{"compound": "Hf2Pt3", "space_group": "I4/mmm", "method": "DFT (PBEsol)", "lowest Γ-point phonon frequency excluding acoustic modes (imaginary reported as negative) [cm^-1]": 75.34}
{"compound": "MgYCu2", "space_group": "Fm-3m", "method": "PET-MAD-S 1.6 (machine-learned potential)", "lowest Γ-point phonon frequency excluding acoustic modes (imaginary reported as negative) [cm^-1]": 101.0}
{"compound": "ordered CaAl0.75Ga0.25AsO", "space_group": "P1, #1", "method": "MACE-MPA-0 (machine-learned potential)", "lowest Γ-point phonon frequency excluding acoustic modes (imaginary reported as negative) [cm^-1]": 45.02}
{"compound": "wurtzite-derived Mg2PN3", "system": "+0.5% uniaxial strain parallel to [001]", "method": "DFT (PBEsol)", "lowest Γ-point phonon frequency excluding acoustic modes (imaginary reported as negative) [cm^-1]": 228.0, "mean clamped-ion dielectric constant": 4.299, "orientationally averaged refractive index in the long-wavelength limit": 2.073}